Simulation summary

Q: What does RPBE on r2SCAN geometries give for Ti dissolved in hexagonal Pd2Si (P-62m, no. 189) (rich limits set by the pure elements or spontaneous vacancies, ignoring other compounds) (remark: the same calculation in r2SCAN missed its lab check)?
A: The equilibrium activation energy of diffusion by Pd vacancies, from its most stable site (Pd-rich) is 4.19 eV and the equilibrium activation energy of diffusion by Pd vacancies, from its most stable site (Si-rich) is 1.65 eV.